First-principles data

Compound; Space group; Case; Method; Remark; Result
zinc blende CdSe; #216; ε_biax = +2.4% in the (001) plane; DFT-PBEsol; -; "strain energy 3.880 meV per atom; avg. in-plane stress (+ = tension) 0.967 GPa"
hexagonal PdTe; -; ε_biax = +1.5% in the (0001) plane, all other strains zero; MACE-MPA-0 (machine-learned potential); -; "strain energy 6.007 meV per atom; avg. in-plane stress (+ = tension) 2.774 GPa"
cubic InP; #216; ε_biax = +1.5% in the (001) plane, all other strains zero; Vashishta (force field); -; "strain energy 5.406 meV per atom; avg. in-plane stress (+ = tension) 2.200 GPa"
face-centered cubic Al; -; ε_biax = -0.75% in the (001) plane; DFT-PBEsol; doubtful: the k-mesh, or the interpolation on it, may be too coarse; "strain energy 1.384 meV per atom; avg. in-plane stress (+ = tension) -1.640 GPa"
sphalerite SeZn; -; -1.6% uniaxial deformation along [001]; RPBE+D3; -; "strain energy 0.752 meV per atom; uniaxial tensile stress (negative in compression) -0.630 GPa"
B2PSb; #160; ε_biax = +1% in the (0001) plane; revPBE+D3(BJ)+SOC; -; "strain energy 2.792 meV per atom; avg. in-plane stress (+ = tension) 3.140 GPa"
wurtzite CSi; -; ε_biax = +1.5% in the (0001) plane; EDIP (force field); -; "strain energy 7.193 meV per atom; avg. in-plane stress (+ = tension) 7.303 GPa"
half-Heusler LiPZn; -; -1% uniaxial deformation along [001]; DFT-PBEsol; -; "strain energy 0.635 meV per atom; uniaxial tensile stress (negative in compression) -1.194 GPa"